Simulation summary

- otherwise H-terminated Si(001)-(2×1) with nonrebonded SB steps, reaction BH2* + H* → BH* + H2(g) (elimination from an adsorbed fragment; the group's H leaves with the other site's H) at two neighbouring atoms of a step's edge (Si-BH2 and Si-H), slab model with a 4.73 nm² lateral cell: r²SCAN+rVV10 (remark: other bonds change too; the path's product lies well above the lowest) zero-point vibrational energy (ZPVE) correction to the reaction energy for forming the separated products -0.17 eV
- bare (100) face of W, one impact of a neutral 25 eV He atom, target at 0 K, bombarded at normal incidence, line of incidence 1.16 and 1.63 Å from two W atoms in the top surface plane, depth zero at the highest host atom, negative on the vacuum side: r²SCAN molecular dynamics (remark: one trajectory, not a mean) change in potential energy ΔU at t = 400 fs 13.99 eV
- BCl₃ on the (2×2) reconstruction of GaAs(100) with mixed As-S dimers on top, not dissociated, surface concentration 0.78E14 cm-2: r²SCAN+rVV10 surface deformation energy 0.21 eV, adsorbate strain energy (distortion/interaction analysis) 0.95 eV, interaction term of the adsorption energy, with adsorbate and surface in their deformed geometries -1.80 eV, non-local van der Waals contribution to the adsorption energy -0.31 eV, zero-point energy change upon adsorption (ΔZPE) 0.00 eV, harmonic wavenumber of the highest-frequency adsorbate mode 795 cm-1
- Mo(110), with half a layer of O in threefold hollows (2×1), band of the antisymmetric N-H stretch of NH2 bonded to Mo and N (one mode per cell) at the reacting site after the step N2H4 → NHNH2* + H* (N2H4 dissociates at a bond to H), 1.1 nm² cell: r²SCAN+rVV10 (remark: the product may have lower forms) average length of the bonds undergoing the stretching vibration 1.022 Å, longitudinal interatomic force constant (Cartesian IFC) of the bond 38.2 eV/Å²
- bimolecular oxidative-addition reaction between Co(CH₂CHCH₂)(CO)₂(g) and CH₃CH₂I(g) producing Co(CH₂CHCH₂)(C₂H₅)I(CO)₂(g): ωB97X-D3(BJ) q_Hirshfeld(Co) in the first reactant -0.01 e, internuclear distance of the reacting C–I bond in the second reactant 2.13 Å, Mayer bond order (MBO) of the reactive C–I bond in the second reactant 1.03, q_Hirshfeld(C) at the reaction site in reactant 2 -0.08 e
- I in place of one Si atom 5.1 Å below the Si/Ti-terminated Ti5Si3(0001) surface: RPBE on rescaled rev-vdW-DF2 geometries (remark: the same calculation in rev-vdW-DF2 missed its lab check on pure metals; run without spin, though it may be magnetic) substitution energy of I for Si (I referenced to gas-phase HI minus ½ H₂, Si to solid Si) 3.07 eV
- bare bixbyite In2O3(111), surface In atom (bonded to 5 O, and to Cl of the adsorbate; 1.3 Å below the adsorbate-free surface's top heavy atom) beside intact adsorbed MoO2Cl2, coverage 0.56 per nm²: r²SCAN+rVV10 (remark: at best metastable, as a reacted form is lower) minimum In–O bond length 2.09 Å, d_max(In–O) 2.27 Å, In–Cl bond length to the adsorbate 2.59 Å
- bulk BP (F-43m) in which Ge substitutes for 6.25% of the P (N_Ge = 2.7×10²¹ cm⁻³), periodically repeated neutral dopants, lattice constants fixed at the undoped r2SCAN values, no SOC: LAK on r²SCAN geometries (remark: not checked against measurements) no. of itinerant holes per dopant atom 1